Simulation summary

Within DFT (PBE), Ag(001) surface (Fm-3m) (d_slab = 8.3 Å) is found to have a surface energy γ of 0.83 J/m2. Measurements on Ag (Fm-3m) find a mean surface energy of 1.12 J/m² (solid at melting point).
ZnTe(10-10) surface (P6_3mc) (d_slab = 12.4 Å) was studied in PBE+D4 (remark: doubtful: it includes the strain energy of another functional's geometry), where its surface energy γ equals 0.67 J/m2. Measurements on ZnTe (F-43m) find a surface energy of 0.56 J/m² ((110) face, fracture energy, fracture experiments).
Within RPBE+D3, face-centered cubic Al(111) surface (d_slab = 9.2 Å) is found to have a surface energy γ of 1.10 J/m2. When Al (Fm-3m) is measured, the mean surface energy is 0.98 J/m² (crystal-vapor).
Within DFT (PBE), ScAlO3(11-20) surface (R3c) (d_slab = 7.7 Å) is found to have a surface energy γ of 1.42 J/m2.
Within DFT (PBE), bcc Ta(111) surface (d_slab = 4.7 Å) (remark: doubtful: it includes the strain energy of another functional's geometry) is found to have a surface energy γ of 2.74 J/m2. Measurements on Ta (Im-3m) find a mean surface energy of 2.5 J/m² (at the melting point).
The (001) surface of MoFe2B4 (Immm) (12.6 Å film) was studied in DFT (PBE), where its surface energy γ equals 2.34 J/m2.
The (100) surface of MnP-type NiSi (Pnma) (10.4 Å film) was studied in vdW-DF-C09 (remark: doubtful: it includes the strain energy of another functional's geometry), where its surface energy γ equals 2.68 J/m2.
The (110) surface of MgO (Fm-3m) (11.9 Å film) was studied in DFT (PBE) (remark: doubtful: it includes the strain energy of another functional's geometry), where its surface energy γ equals 2.33 J/m2. When MgO (Fm-3m) is measured, the mean surface energy is 1.2 J/m² (approximate experimental value).